We ran Boltzmann equation in the hybrid HSE06 on pyrochlore Lu2O7V2 (temperature: 300) and found that its mean width of the phonons, as a share of their frequency, at 300 K by the Boltzmann equation in HSE06 is 18.56 %.
We ran Boltzmann equation in the hybrid HSE06 on AsSSc (space group Pnma) (temperature: 300) and found that its mean width of the phonons, as a share of their frequency, at 300 K by the Boltzmann equation in HSE06 is 0.90 % and its share of the lattice thermal conductivity that is tunnelling between modes at 300 K by the Boltzmann equation in HSE06 is 2.20 %.